DFT results

Formula; Space group; Method; Result
triclinic Ag1 O8 P2 Rh1; P-1; r²SCAN; "arithmetic mean of the phonon frequencies 463 cm⁻¹; TD derived from the average phonon frequency 889 K; largest gap in the phonon spectrum 159 cm⁻¹; zero-point energy 86.2 meV atom⁻¹; cV(298 K) 0.500 J/g·K"
orthorhombic Ca5 N5 Ta1; Pbcm; r²SCAN; "mean vibrational wavenumber of the Ca sublattice 216 cm⁻¹; mean vibrational wavenumber of the Ta sublattice 188 cm⁻¹; mean vibrational wavenumber of the N sublattice 435 cm⁻¹"